Simulation summary

1. YbAcBe2Si2 (P6_3/mmc, no. 194): r2SCAN largest atom-resolved magnetic moment 0.25 Bohr magnetons, magnetisation μ_0M 0.08 T, Fermi-level spin polarization magnitude 71 %, energy by which FM order is favored over the best competing order 8 meV per magnetic atom
2. Tl2CdTiTe4 (I-42m, no. 121): r2SCAN+rVV10 average volume per atom 32.0 Å^3/atom
3. Mg2Ni2H (P4/mmm): r2SCAN formation energy per atom -0.15 eV/atom
4. Ti2Fe3Si (P6_3/mmc, no. 194): r2SCAN calculated density 6.25 g/cm3, decomposition energy ΔE_d (compound minus competing phases) -46 meV atom⁻¹, E_coh 5.16 eV/atom, DOS at the Fermi level 0.36 per eV per atom
5. Hf6Co8Be15 (Fm-3m, no. 225): r2SCAN calculated density 8.57 g/cm3, decomposition energy ΔE_d (compound minus competing phases) 43 meV atom⁻¹, E_coh 4.86 eV/atom, DOS at the Fermi level 0.42 per eV per atom
6. RbIF6 (Fm-3m, no. 225): r2SCAN net magnetic moment μ 0.00 μ_B/atom
7. MgBr2·2H2O (C2/m, no. 12): PBE calculated E_g (direct) 4.50 eV
8. Tl3(BF4)F2 (P-42_1m, no. 113): r2SCAN formation energy per atom -2.33 eV/atom